{"formula": "O4TaTl", "sg": "Cmc2_1", "xc": "GGA-PBE", "mean electron mass [electron masses]": 0.37}
{"formula": "BaCaCl2F2", "sg": "P4mm", "case": "+1.6% uniaxial strain along [001], other dimensions held", "xc": "GGA-PBEsol", "calculated smallest direct gap [eV]": 4.885}
{"formula": "NZr", "sg": "P6_3/mmc", "case": "+1% uniaxial strain along [0001], other dimensions held", "xc": "r²SCAN", "density of states within about 0.2 eV of the Fermi level [states/eV per atom]": 0.331, "mean Fermi velocity [10⁵ m/s]": 4.906, "energy relative to the unstrained cell [meV/atom]": 2.053, "uniaxial stress, positive in tension [GPa]": 5.386}
{"formula": "HfNb", "sg": "P21/m", "case": "on the lattice of TaNb", "xc": "GGA-PBEsol", "density of states within about 0.2 eV of the Fermi level [states/eV per atom]": 1.298, "mean Fermi velocity [10⁵ m/s]": 3.449}